DFT results

B1 MgO, nearest-neighbor F_O–V_Mg pair, charge +2, spin 3/2, about C2v symmetry; r2SCAN on HSE06 geometries (remark: HSE06, which gave the structure, may spread the hole too far); net unpaired spin on all fluorine atoms combined: 0.00 electrons; net unpaired spin on all magnesium atoms combined: -0.07 electrons; net unpaired spin on all oxygen atoms combined: 3.07 electrons
o-HfO2 (space group No. 29), nearest-neighbor F_O–Y_Hf pair, charge -1, spin 1/2, on the O site with 3 Hf at a mean 2.10 Å, about C1 symmetry; DD-PBE0 on HSE06 geometries (remark: this charge is never the stable one; the electron may be partly the host's own); net unpaired spin on all fluorine atoms combined: 0.01 electrons; net unpaired spin on all hafnium atoms combined: 0.63 electrons; net unpaired spin on all oxygen atoms combined: 0.36 electrons; net unpaired spin on all yttrium atoms combined: 0.00 electrons
zircon-type HfSiO4, nearest-neighbor F_O–Y_Hf pair, charge +1, spin 1/2, about Cs symmetry; DD-PBE0 on HSE06 geometries; net unpaired spin on all fluorine atoms combined: 0.00 electrons; net unpaired spin on all hafnium atoms combined: -0.01 electrons; net unpaired spin on all oxygen atoms combined: 1.04 electrons; net unpaired spin on all silicon atoms combined: -0.02 electrons; net unpaired spin on all yttrium atoms combined: -0.01 electrons
zircon-type ZrSiO4, nearest-neighbor F_O–V_O pair, charge -2, spin 1/2, about Cs symmetry; PBEsol on HSE06 geometries; net unpaired spin on all fluorine atoms combined: 0.00 electrons; net unpaired spin on all oxygen atoms combined: 0.26 electrons; net unpaired spin on all silicon atoms combined: 0.19 electrons; net unpaired spin on all zirconium atoms combined: 0.55 electrons
monoclinic ZrO2 (space group No. 14), nearest-neighbor F_O–Nb_Zr pair, charge 0, spin 1, on the O site with 3 Zr at a mean 2.09 Å, about C1 symmetry; PBEsol on HSE06 geometries; net unpaired spin on all fluorine atoms combined: 0.06 electrons; net unpaired spin on all niobium atoms combined: 1.31 electrons; net unpaired spin on all oxygen atoms combined: 0.41 electrons; net unpaired spin on all zirconium atoms combined: 0.22 electrons